Calculated properties

Within r²SCAN+U, FeIn2O6V in #29 is found to have a density of 6.06 g/cm³ and an energy above competing phases of 50 meV/atom.
Within DFT (r2SCAN), CaGeO4 in #51 is found to have a net moment of 0.00 μB per atom.
Sc2HfSi in P42/n was studied in DFT (r2SCAN), where its density equals 5.95 g/cm³, its energy above competing phases equals 57 meV/atom, its cohesive energy equals 5.28 eV/atom and its states at Fermi level equals 0.85 per eV per atom.
AgGa2As in P1 was studied in r²SCAN+rVV10, where its energy of formation equals -0.19 eV per atom.